Calculated properties

Formula & Case & Method & Remark & Result \\
\hline
silicon dangling bond back-bonded to three oxygen atoms near the interface of SiO$_{2}$ with Si$_{0.75}$Ge$_{0.25}$(110) coherently strained to Si & 4.3 Å into the amorphous SiO2 from interface 2, total charge +1, reaction: Si-H + H on an anion → bare Si + H2 & DFT (r2SCAN) & one path at one site in one model; the same calculation in HSE06 missed its lab check & forward activation energy 0.83 eV; reverse barrier 0.14 eV; reaction energy ΔE$_{r}$ (E$_{FS}$ − E$_{IS}$) 0.69 eV \\
a Si dangling bond (backed by three Si) near the interface of HfO2/SiO2 on Si(001) & 0.6 Å into the Si from interface 4, the lower (001) face of Si against SiO2, total charge 0, reaction: Si-F + H2O → Si-OH + HF & r²SCAN+rVV10 & one path at one site in one model; not checked against measurements & forward activation energy 1.32 eV; reverse barrier 1.01 eV; reaction energy ΔE$_{r}$ (E$_{FS}$ − E$_{IS}$) 0.31 eV \\
missing O atom near the interface of amorphous SiO$_{2}$ with amorphous InGaZnO$_{4}$ & 1.2 Å into the amorphous InGaZnO4 from interface 2, total charge +1, reaction: H in the O vacancy → the vacancy + H on a nearby anion & HISS & one path at one site in one model; not checked against measurements & forward activation energy 1.05 eV \\
dangling bond on an N atom bonded to two Si, near the Si$_{4}$O$_{5}$N$_{2}$–Si(001) interface & 3.7 Å into the amorphous Si4O5N2 from interface 2, total charge 0, reaction: N-H → bare N + H on a nearby anion & DFT (r2SCAN) & one path at one site in one model; not checked against measurements & forward activation energy 2.95 eV; reverse barrier 0.37 eV; reaction energy ΔE$_{r}$ (E$_{FS}$ − E$_{IS}$) 2.57 eV \\
near-interface Si dangling bond with three O neighbours in SiO$_{2}$ on the polar 4H-SiC surfaces & 4.6 Å into the amorphous SiO2 from interface 1, the Si face, (0001), of 4H-SiC against SiO2, total charge 0, reaction: Si-F + H2O → Si-OH + HF & RPBE & one path at one site in one model; a higher saddle may be missing; not checked against measurements & forward activation energy 1.44 eV; reverse barrier 1.24 eV \\
a Si dangling bond (backed by three Si) near the interface of Si2N2O on Si(001) & 1.0 Å into the Si from interface 2, total charge 0, reaction: Si-H + H′2 → Si-H′ + HH′ & DFT (r2SCAN) & one path at one site in one model; the same calculation in HSE06 missed its lab check & forward activation energy 1.86 eV; reverse barrier 1.86 eV; reaction energy ΔE$_{r}$ (E$_{FS}$ − E$_{IS}$) 0.00 eV \\
near-interface Ge DB (three O back bonds) in nitrided GeO$_{2}$ on Ge(001) & 5.1 Å into the amorphous GeO2 from interface 1, total charge 0, reaction: Ge• + H2 → Ge-H + H & hybrid DFT (HSE06) & one path at one site in one model; a doubtful saddle; no saddle lies above both ends; not checked against measurements & forward activation energy 0.94 eV \\
a Si dangling bond (backed by one Ge, one O and one Si) near the interface of HfO2/SiO2 on Si0.75Ge0.25(001) strained to Si & 0.6 Å into the Si0.75Ge0.25 from interface 1, the upper (001) face of Si0.75Ge0.25 against SiO2, total charge 0, reaction: Si-H + HCl → Si-Cl + H2 & RPBE & one path at one site in one model; an end point may not be fully relaxed; not checked against measurements & forward activation energy 2.82 eV; reverse barrier 2.11 eV; reaction energy ΔE$_{r}$ (E$_{FS}$ − E$_{IS}$) 0.71 eV \\
a Si dangling bond (backed by two Si and one O) near the interface of SiO2 on Si(001) & 1.2 Å into the Si from interface 1, total charge -1, reaction: Si-H → bare Si + H in a nearby bond & DFT (r2SCAN) & one path at one site in one model; a carrier stays in the bands, so the reacting atoms have another charge; the same calculation in HSE06 missed its lab check & forward activation energy 2.85 eV; reverse barrier 0.53 eV; reaction energy ΔE$_{r}$ (E$_{FS}$ − E$_{IS}$) 2.32 eV \\
O vacancy in the near-interface region of amorphous Al$_{2}$O$_{3}$ on (001)-oriented bixbyite In$_{2}$O$_{3}$ & 5.2 Å into the amorphous Al2O3 from interface 1, total charge 0, reaction: the O vacancy + H2 → 2 H on its cations & DFT (r2SCAN) & one path at one site in one model; not checked against measurements & forward activation energy 0.80 eV; reverse barrier 2.32 eV; reaction energy ΔE$_{r}$ (E$_{FS}$ − E$_{IS}$) -1.52 eV \\
regular Si-O bond near the interface of monoclinic HfO2(001) on amorphous SiO2 & 0.6 Å into the amorphous SiO2 from interface 1, total charge 0, reaction: Si-O + H2O → Si-OH + H-O & hybrid DFT (HSE06) & one path at one site in one model; the bonds that change differ from those named; not checked against measurements & forward activation energy 1.59 eV; reverse barrier 1.50 eV; reaction energy ΔE$_{r}$ (E$_{FS}$ − E$_{IS}$) 0.09 eV \\
N vacancy near the interface of Si$_{3}$N$_{4}$ on the polar faces of Al$_{0.25}$Ga$_{0.75}$N & 3.4 Å into the amorphous Si3N4 from interface 1, the metal face, (0001), of Al0.25Ga0.75N against Si3N4, total charge +2, reaction: H in the N vacancy → the vacancy + H on a nearby anion & hybrid DFT (HSE06) & one path at one site in one model; not checked against measurements & forward activation energy 1.50 eV; reverse barrier 1.92 eV; reaction energy ΔE$_{r}$ (E$_{FS}$ − E$_{IS}$) -0.41 eV \\
missing O atom near the interface of amorphous Al$_{2}$O$_{3}$ with amorphous InGa$_{3}$Zn$_{2}$O$_{8}$ & 5.1 Å into the amorphous Al2O3 from interface 2, total charge 0, reaction: the O vacancy + H2 → 2 H on its cations & RPBE & one path at one site in one model; the reactants have a lower arrangement; not checked against measurements & forward activation energy 0.81 eV; reaction energy ΔE$_{r}$ (E$_{FS}$ − E$_{IS}$) -0.56 eV \\
a regular O atom near the interface of amorphous HfO2 on amorphous In3GaZn2O8 & 1.6 Å into the amorphous In3GaZn2O8 from interface 2, total charge +1, reaction: O-H → H on another O, sought towards the channel's middle & HISS & one path at one site in one model; a doubtful saddle; no saddle lies above both ends; the reactants have a lower arrangement; not checked against measurements & forward activation energy 0.33 eV \\
Si DB backed by three N atoms near the interface of Si$_{3}$N$_{4}$ with the polar faces of GaN & 1.0 Å into the amorphous Si3N4 from interface 2, the N face, (000-1), of GaN against Si3N4, total charge 0, reaction: Si-H + H′2 → Si-H′ + HH′ & DFT (r2SCAN) & one path at one site in one model; not checked against measurements & forward activation energy 1.76 eV; reverse barrier 2.47 eV; reaction energy ΔE$_{r}$ (E$_{FS}$ − E$_{IS}$) -0.71 eV \\
regular arsenic-arsenic bond near the interface of Al$_{2}$O$_{3}$ with the arsenic-terminated (001) face of In$_{0.5}$Ga$_{0.5}$As & 1.2 Å into the In0.5Ga0.5As from interface 2, the lower As-terminated (001) face of In0.5Ga0.5As against Al2O3, total charge 0, reaction: As-As + H2O → As-OH + H-As & HISS & one path at one site in one model; an end point may not be fully relaxed; more than one step, with one saddle converged; the path dips below its start; not checked against measurements & forward activation energy 0.71 eV \\
ordinary oxygen site in the vicinity of the interface of amorphous HfO$_{2}$ on amorphous InGaZn$_{4}$O$_{7}$ & 4.0 Å into the amorphous InGaZn4O7 from interface 2, total charge +1, reaction: O-H → H on another O, sought towards the channel's middle & hybrid DFT (HSE06) & one path at one site in one model; not checked against measurements & forward activation energy 0.36 eV; reverse barrier 0.18 eV; reaction energy ΔE$_{r}$ (E$_{FS}$ − E$_{IS}$) 0.18 eV \\
missing O atom near the interface of amorphous Al$_{2}$O$_{3}$ with amorphous InGaZnO$_{4}$ & 6.4 Å into the amorphous InGaZnO4 from interface 1, total charge 0, reaction: the O vacancy + H2 → 2 H on its cations & r²SCAN+rVV10 & one path at one site in one model; an end point may not be fully relaxed; more than one step, with one saddle converged; not checked against measurements & forward activation energy 1.50 eV \\
an O vacancy near the interface of amorphous Al2O3 on amorphous InGaZn4O7 & 6.7 Å into the amorphous InGaZn4O7 from interface 2, total charge +1, reaction: H in the O vacancy → the vacancy + H on a nearby anion & HISS & one path at one site in one model; not checked against measurements & forward activation energy 1.75 eV \\